Calculated properties

Q: What does r²SCAN on r²SCAN+rVV10 geometries give for an N atom (bonded to 2 C and Mo; accepting an H bond from O) of intact adsorbed Mo(NMe2)4 on HfO₂ (amorphous, 6.7 surface OH per nm²) (adsorbed at a surface density of 0.84 × 10¹⁴ per cm²) (remark: one small patch, and a learned potential made the glass; a lower magnetic state wasn't used; at best metastable, as a reacted form is lower)?
A: The N Bader charge (ground state) is -1.21 e, the Bader charge of N with the core hole (hole charge included) is -1.17 e and the adsorbate Bader electron gain in the core-hole state (overstates charge transfer) is 0.17.